Calculations on Co2AlGe2 (C2/m) with DFT-PBEsol yield an electronic DOS in a window of about ±0.4 eV centered on the Fermi energy of 0.443 states/eV per atom.
With rev-vdW-DF2, we obtain for Co2ZrSi2 (I4/mmm) an electronic DOS in a window of about ±0.4 eV centered on the Fermi energy of 0.565 states/eV per atom.